With ωB97M-V//r2SCAN+rVV10, we obtain for the reaction O-H* + RuCp2 → O-Ru(C5H5)* + CpH (RuCp2 = bis(cyclopentadienyl)ruthenium) on methyl-terminated amorphous SiO2 with residual OH (2.8 Si-CH3 and 1.4 OH per nm²), a model of SiOCH (1.45 nm² supercell) (remark: not checked against measurements; one patch of a glass that a learned potential made; the slab may have a lower form) a ΔEr for forming the adsorbed products from the non-interacting reactants of 0.70 eV, a reaction energy between isolated reactants and isolated products of 2.09 eV and a desorption energy of the gaseous by-product of 1.39 eV.

Calculations on an O atom (bonded to 1 In, 1 Ga and 1 Zn at 1.83 to 2.18 Å) in amorphous InGaZnO4 of low density (5.53 g/cm³) (defect-free, quenched sample 3) with LAK on r2SCAN geometries (remark: such values missed their lab check; a learned potential made the glass) yield a ¹⁷O NMR quadrupolar coupling parameter C_Q of 4.10 MHz.

With PBEsol, we obtain for the band of the Si-H stretch of SiH bonded to Ge and two Si (one mode per cell) at the reacting site before the step Cl* + H* → HCl(g) (at two bonded surface atoms (Si-Cl and Ge-H)) on (110)-oriented silicon with hydrogen surface termination outside the reaction site (cell area 1.3 nm²) (remark: not checked against measurements; rough, from few k-points) an IR intensity per cell summed over both in-plane directions of 65 km/mol.

Calculations on CC(O)CHC(CF3)O adsorbed on Ru(0001) with rev-vdW-DF2 yield a net Bader charge of the adsorbate of -1.51 e, a ΔΦ_ads at an area of 1.59 nm² per adsorbate of 0.12 eV and a harmonic ν_max of the adsorbate of 3078 cm^-1.